[r2SCAN with HSE06's shift] amorphous Hf57Lu38Al5 oxide (remark: a learned potential made the glass): theoretical Tauc bandgap Eg = 5.51 eV, n at 633 nm = 2.025
[r2SCAN with HSE06's shift] amorphous Si71Sr20B9 oxide (remark: a learned potential made the glass): theoretical Tauc bandgap Eg = 6.54 eV, n at 633 nm = 1.527
[r2SCAN with HSE06's shift] amorphous 78.3SiO2·15.9BaO·5.8B2O3 (remark: a learned potential made the glass): theoretical Tauc bandgap Eg = 6.65 eV, n at 633 nm = 1.518
[r2SCAN with HSE06's shift] amorphous Ba13Te87 oxide (remark: a learned potential made the glass): theoretical Tauc bandgap Eg = 3.58 eV, n at 633 nm = 2.147
[r2SCAN with HSE06's shift] amorphous 42In2O3·26.1Ga2O3·31.9WO3 (remark: a learned potential made the glass): theoretical Tauc bandgap Eg = 3.49 eV, n at 633 nm = 2.012
[r2SCAN with HSE06's shift] amorphous 70Al2O3·24Nb2O5·6La2O3 (remark: a learned potential made the glass): theoretical Tauc bandgap Eg = 4.48 eV, n at 633 nm = 1.849
[r2SCAN with HSE06's shift] amorphous 87.6ZrO2·12.4La2O3 (remark: a learned potential made the glass): theoretical Tauc bandgap Eg = 5.12 eV, n at 633 nm = 2.160
[r2SCAN with HSE06's shift] a-Ge15As10Te46Se29 (remark: a learned potential made the glass; this method failed a lab check: Tauc gap, between like materials): theoretical Tauc bandgap Eg = 0.923 eV